First-principles data

We ran PBEsol + Landauer transport on Ru at the Σ13 (431)[-111] symmetric tilt grain boundary in fcc Cu (substituting for Cu, 1.02 solute atoms per nm²) (remark: the same calculation in r2SCAN missed its lab check on pure metals' clean boundaries; what a magnetic solute adds depends strongly on the functional; the functionals differ on the solute's moment; may not be converged; its magnetic state is unsure) and found that its RA_↑ is 0.606 fΩ m² and its RA_↓ is 0.606 fΩ m². We ran LDA + Landauer transport on Mn substitutionals on Ti sites at the (101) TB in C54 TiSi2 (areal solute density 2.49 atoms/nm², lattice parameters ordered a < b < c) (remark: the same calculation in r2SCAN missed its lab check on pure metals' clean boundaries; what a magnetic solute adds depends strongly on the functional; the functionals differ on the solute's moment; may not be converged; its magnetic state is unsure) and found that its RA_↑ is 4.52 fΩ m² and its RA_↓ is 3.92 fΩ m². We ran PBEsol + Landauer transport on Mn substituting for Si at the (101) twin boundary in MnP-type NiSi (0.99 solute atoms per nm²) (remark: the same calculation in r2SCAN missed its lab check on pure metals' clean boundaries; a lower structure may exist; what a magnetic solute adds depends strongly on the functional; may not be converged) and found that its RA_↑ is 4.02 fΩ m² and its RA_↓ is 4.15 fΩ m². When the Mn-decorated bcc Mo Σ11(113)[1-10] symmetric tilt GB (substitutional at Mo site, 1.01 solute atoms/nm²) is calculated with r2SCAN + Landauer transport (remark: this method missed its lab check on pure metals' clean boundaries; what a magnetic solute adds depends strongly on the functional; the functionals differ on the solute's moment; may not be converged), the RA_↑ is 1.81 fΩ m² and the RA_↓ is 1.77 fΩ m². When manganese occupying ruthenium sites at a Σ7 (321)/[-111] symmetrical tilt boundary in RuAl with the CsCl structure (areal solute density 1.0 atoms/nm²) is calculated with LDA + Landauer transport (remark: the same calculation in r2SCAN missed its lab check on pure metals' clean boundaries; what a magnetic solute adds depends strongly on the functional; may not be converged), the RA_↑ is 2.01 fΩ m² and the RA_↓ is 2.22 fΩ m². We ran r2SCAN + Landauer transport on the hcp-Ru (21-31) twin boundary (solute: Co) (substitutional at Ru site, 1.07 solute atoms/nm²) (remark: this method missed its lab check on pure metals' clean boundaries; what a magnetic solute adds depends strongly on the functional; the functionals differ on the solute's moment; may not be converged) and found that its RA_↑ is 1.57 fΩ m² and its RA_↓ is 1.55 fΩ m². When Mn substituting for Co at the Σ9 (221)[1-10] symmetric tilt grain boundary in fluorite CoSi2 (2.36 solute atoms per nm²) is calculated with r2SCAN + Landauer transport (remark: this method missed its lab check on pure metals' clean boundaries; a lower, rearranged form isn't counted; what a magnetic solute adds depends strongly on the functional; the functionals differ on the solute's moment; may not be converged), the RA_↑ is 4.06 fΩ m² and the RA_↓ is 3.03 fΩ m².